Simulation summary

Mn2IrAl(110) surface (space group F-43m, cubic), 4.1 Å film by DFT-LDA -> net moment 2.06 μB per atom
FeBiO4 (space group I41md, tetragonal) by HSE06 hybrid DFT -> net moment 0.50 μB per atom